DFT-r2SCAN gives the (110) Ag1 Au2 Sn1 surface (Cmcm, orthorhombic) (10.2 Å slab) (remark: doubtful: it includes the strain energy of another functional's geometry) a surface formation energy of 0.69 J/m².
MACE-MPA-0+D3(BJ) (machine-learned potential) predicts that Mg5 O6 Zn1 (P-4m2, tetragonal) has a formation energy referenced to the Pm-3n phases of MgO and ZnO of -2.877 meV/atom.
HSE06@PBE gives Mo2 S1 Se2 Te1 (P3m1, trigonal) a computed maximum gap around the Fermi energy of 0.950 eV and a computed ε(lowest unoccupied) − ε(highest occupied) of 0.950 eV.
DFT (LDA) gives a 2D sheet of Hf1 S1 Se1 (C2/m, monoclinic) (3-layer-thick film) a conduction band minimum below the vacuum level of 5.51 eV.
PBEsol+D3 predicts that a neutral Ga vacancy (V(Ga)) in Ga1 In3 Se3 Te1 (P3m1, trigonal) (periodic cell with 32 atoms) has a computed ε(lowest unoccupied) − ε(highest occupied) of 0.000 eV.
DFT-PBEsol gives MgZnO2 (P-4m2) a lattice parameter a of 3.248 Å and a lattice parameter c of 4.480 Å.
DFT-PBE predicts that Ga substituting for Sn in SnSiC2 (I-42d) (1 in 8) (remark: doubtful) has a mean distance between the dopant and its 4 nearest neighbours of 2.118 Å.
DFT-r2SCAN gives the (100) Ag1 As2 Ni1 Sr1 surface (I-4m2, tetragonal) (4.3 Å slab) (remark: doubtful) a near-Fermi-level density of states (DOS, window half-width ≈ 0.2 eV) of 0.343 states/eV per atom.
RPBE+D3 gives a sheet of BiTeCl (P63mc) (1 layer) (remark: doubtful: it includes the strain energy of another functional's geometry) an E_f of -0.55 eV per atom.
DFT-PBEsol gives Al2 Co1 Ir1 (P4/mmm, tetragonal) a lattice parameter a of 2.922 Å and a lattice parameter c of 5.792 Å.
RPBE gives a N substitutional on O (N(O)) (site 2 of 2) in orthorhombic perovskite LaCrO3 (N doping level: 8.33%) (remark: not the ground state) a net spin magnetisation per cell of 11 μ_B and a highest spin magnetic moment among all atomic sites of 2.564 μ_B.
DFT-r2SCAN predicts that the (11-20) Ag1 Ru1 surface (P-6m2, hexagonal) (4.0 Å slab) has a vacuum work function of 4.36 eV.
DFT (LDA) predicts that a neutral S vacancy (V(S)) (site 6 of 8) in Mo2 Nb1 S8 W1 (P1, triclinic) (24-atom supercell, referenced to the pure elements) (remark: doubtful: it includes the strain energy of another functional's geometry) has an E_f of 3.43 eV.
DFT-PBE predicts that a neutral Ti-on-Mn antisite (Ti(Mn)) in Mg1 Mn1 O6 Ti2 (R3, rhombohedral) (periodic cell with 40 atoms) has a computed maximum gap around the Fermi energy of 0.842 eV and a computed ε(lowest unoccupied) − ε(highest occupied) of 0.000 eV.
DFT (LDA) predicts that ordered Sn0.5Ge0.5S (Cm, monoclinic) has a volume per atom of 20.7 A^3/atom.
DFT-r2SCAN predicts that Ti2CN (I41/amd) has a lattice parameter a of 4.275 Å and a lattice parameter c of 8.604 Å.
DFT-PBEsol predicts that a 2D sheet of Mo1 S3 Te1 W1 has a mean nearest-neighbour distance of 2.456 Å, a vertical distance between the top and bottom atoms of 3.483 Å, a lattice parameter a of 3.184 Å, a cell length b of 5.897 Å, an average bond length from Te to its 3 closest atoms of 2.818 Å and an average bond length from S to its 3 closest atoms of 2.415 Å.
DFT-PBEsol predicts that ordered Hf0.5Ti0.5C (P4/mmm, tetragonal) has a wavenumber of the lowest-lying optical phonon at the Brillouin zone centre (negative if imaginary) of 226.7 1/cm.
WC gives the (010) Ge5 Sn1 surface (Imm2, orthorhombic) (d_slab = 18.5 Å, hydrogen termination) a computed bandgap of 0.20 eV.
HSE03 predicts that a 2D sheet of S1 Sb2 Se1 Te1 (R3m, rhombohedral) (2-layer-thick film) has a computed bandgap of 0.88 eV.
DFT-PBEsol predicts that a Sn substitutional on Al (Sn(Al)) in Al1 Ga1 P1 Sb1 (R3m, rhombohedral) (1 of 7 replaced) has a lattice parameter a of 4.146 Å, a lattice parameter c of 20.21 Å, a mean distance between the dopant and its 4 nearest neighbours of 2.692 Å and a volumetric strain based on volume per atom of 2.104 %.
DFT-PBE predicts that a neutral Cu vacancy (V(Cu)) (next to 10 Cu and 2 Ni) in Cu3 Ni1 (Cmmm, orthorhombic) (periodic cell with 32 atoms) has a near-Fermi-level density of states (DOS, window half-width ≈ 0.4 eV) of 0.574 states/eV per atom.
HSE03 gives the (11-20) Hg1 Se1 Te1 Zn1 surface (P3m1, trigonal) (8.6 Å slab) an ionisation energy of 5.86 eV.
DFT-r2SCAN predicts that C1 Hf3 N2 (Immm, orthorhombic) has a lattice parameter a of 3.229 Å, a cell length b of 4.556 Å, a lattice parameter c of 9.703 Å, a calculated density of 13.39 g/cm³, a mean nearest-neighbour distance of 2.270 Å and a closest atom–atom distance of 2.261 Å.